Computed values

Ne–Ca pair (neutral atoms, isolated), lowest electronic state found, head-on collision, by centre-of-mass energy | scalar-relativistic ωB97M-V (remark: not checked against measurements) | internuclear separation at closest approach for E = 1000 eV 0.3905 Å | internuclear separation at closest approach for E = 3000 eV 0.2376 Å
an isolated pair of neutral Ca and Pb atoms, lowest electronic state found, head-on collision, by centre-of-mass energy | scalar-relativistic Hartree-Fock (remark: not checked against measurements; lacks spin-orbit coupling, which matters here) | internuclear separation at closest approach for E = 1 eV 2.407 Å | internuclear separation at closest approach for E = 3 eV 2.215 Å | internuclear separation at closest approach for E = 10 eV 1.880 Å | internuclear separation at closest approach for E = 30 eV 1.535 Å | internuclear separation at closest approach for E = 100 eV 1.184 Å
Ti–Fe pair (neutral atoms, isolated), lowest electronic state found, head-on collision, by centre-of-mass energy | scalar-relativistic r2SCAN (remark: not checked against measurements; r2SCAN's free Ti atom has a configuration that isn't the lowest in CCSD(T)) | internuclear separation at closest approach for E = 1 eV 1.362 Å | internuclear separation at closest approach for E = 3 eV 1.316 Å | internuclear separation at closest approach for E = 10 eV 1.215 Å | internuclear separation at closest approach for E = 30 eV 1.073 Å | internuclear separation at closest approach for E = 100 eV 0.873 Å
H–In pair (neutral atoms, isolated), lowest electronic state found, head-on collision, by centre-of-mass energy | scalar-relativistic CCSD(T) (remark: not checked against measurements) | internuclear separation at closest approach for E = 1 eV 1.229 Å | internuclear separation at closest approach for E = 3 eV 1.143 Å | internuclear separation at closest approach for E = 10 eV 0.968 Å | internuclear separation at closest approach for E = 30 eV 0.752 Å | internuclear separation at closest approach for E = 100 eV 0.521 Å | internuclear separation at closest approach for E = 300 eV 0.3526 Å